Computed values

HfF4 (-111), reaction Hf* + 4 F* + 4 Sn(acac)2(g) → Hf vacancy + Hf(acac)4(g) + 4 SnF(acac)(g) at a top Hf atom (originally bonded to 6 F), surface unit cell of 1.78 nm²
functional: rev-vdW-DF2//r2SCAN+rVV10
remark: r2SCAN+rVV10 missed its lab check on which materials etch
overall reaction energy per atom removed: 1.65 eV

BaF2 (111), reaction Ba* + 2 F* + H(Me2amd)(g) → Ba vacancy + BaF(Me2amd)(g) + HF(g) (Me2amd = N,N'-dimethylacetamidinate) at a top Ba atom (originally bonded to 7 F), surface unit cell of 1.48 nm²
functional: ωB97M-V//r2SCAN+rVV10
remark: r2SCAN+rVV10 missed its lab check on which materials etch
overall reaction energy per atom removed: 6.80 eV

amorphous ZrF4 (a-ZrF4), reaction Zr* + 4 F* + SiH4(g) → Zr vacancy + ZrHF3(g) + SiH3F(g) at a top Zr atom (originally bonded to 6 F), surface unit cell of 1.39 nm²
functional: rev-vdW-DF2//r2SCAN+rVV10
remark: r2SCAN+rVV10 missed its lab check on which materials etch; one site of one small amorphous model
overall reaction energy per atom removed: 3.49 eV

fluorine-terminated m-HfO2(-111) with a F surface density of 18.3 nm⁻², reaction Hf* + 4 F* + 2 pyridine(g) → Hf vacancy + HfF4(py)2(g) (py = pyridine) at a top Hf atom (originally bonded to 6 F; already out on the surface, 6.3 Å from its lattice site), rebuilt surface, 1.31 nm² simulation cell
functional: HSE06-D3(BJ)//r2SCAN+rVV10
remark: not checked against measurements; the surface has many rebuilt forms, and lower ones may exist; the surface is metastable, as it has a lower form
overall reaction energy per atom removed: 0.34 eV

α-AlF3 (11-20) surface, reaction Al* + 3 F* + HCOOH(g) → Al vacancy + AlF2(HCOO)(g) + HF(g) at a top Al atom (originally bonded to 5 F), surface unit cell of 1.39 nm²
functional: ωB97M-V//r2SCAN+rVV10
remark: r2SCAN+rVV10 missed its lab check on which materials etch
overall reaction energy per atom removed: 3.72 eV

bulk LaCl3 (P63/m), etch reaction LaCl3(s) + 2 Hdmae(g) → LaCl(dmae)2(g) + 2 HCl(g) (dmae = 2-dimethylaminoethoxide)
functional: rev-vdW-DF2//r2SCAN+rVV10
remark: only r2SCAN+rVV10 has a lab check's verdict
overall reaction energy per atom removed: 2.99 eV

CdF2(111), reaction Cd* + 2 F* + pyridine(g) → Cd vacancy + CdF2(py)(g) (py = pyridine) at a top Cd atom (originally bonded to 7 F), 1.50 nm² cell
functional: rev-vdW-DF2//r2SCAN+rVV10
remark: not checked against measurements
overall reaction energy per atom removed: 2.91 eV

anatase TiO2(101) after fluorination to 10.3 F nm⁻², reaction Ti* + 4 F* + HCOOH(g) → Ti vacancy + TiF3(HCOO)(g) + HF(g) at a top Ti atom (originally bonded to 4 O and 2 F), surface unit cell of 1.16 nm²
functional: ωB97M-V//r2SCAN+rVV10
remark: r2SCAN+rVV10 missed its lab check on which materials etch
overall reaction energy per atom removed: 4.00 eV

bulk MgF2 (P42/mnm), etch reaction MgF2(s) + NH3(g) → MgF(NH2)(g) + HF(g)
functional: rev-vdW-DF2//r2SCAN+rVV10
remark: only r2SCAN+rVV10 has a lab check's verdict
overall reaction energy per atom removed: 5.11 eV

CuBr (110), reaction Cu* + Br* + Hhfac(g) → Cu vacancy + Cu(hfac)(g) + HBr(g) at a top Cu atom (originally bonded to 3 Br), surface unit cell of 1.78 nm²
functional: rev-vdW-DF2//r2SCAN+rVV10
remark: r2SCAN+rVV10 missed its lab check on which materials etch; the whole slab distorted, so it may not be the real surface
overall reaction energy per atom removed: 2.66 eV

amorphous HfF4 (a-HfF4), reaction Hf* + 4 F* + 4 Zn(C2H5)2(g) → Hf vacancy + Hf(C2H5)4(g) + 4 ZnF(C2H5)(g) at a top Hf atom (originally bonded to 6 F), surface unit cell of 1.39 nm²
functional: ωB97M-V//r2SCAN+rVV10
remark: r2SCAN+rVV10 missed its lab check on which materials etch; one site of one small amorphous model
overall reaction energy per atom removed: 7.95 eV

fivefold-coordinated site on GaF3(01-12), reaction Ga* + 3 F* + PEt3(g) → Ga vacancy + GaF3(PEt3)(g) at a top Ga atom (originally bonded to 5 F), surface unit cell of 2.01 nm²
functional: RPBE//r2SCAN+rVV10
remark: not checked against measurements
overall reaction energy per atom removed: 0.83 eV